When an O atom (bonded to 3 In and 1 Ga; 3.75 Å from the defect) at an O vacancy (charge +2; the missing O was bonded to 2 In, 1 Ga and 1 Zn; nearest metals Ga at 2.2 Å, Zn at 2.4 Å, In at 2.4 Å, In at 3.0 Å and Zn at 3.4 Å) in amorphous form of InGaZnO4 is calculated with LAK on r2SCAN geometries (remark: such values missed their lab check; a learned potential made the glass), the ¹⁷O QCC (C_Q) is -2.55 MHz.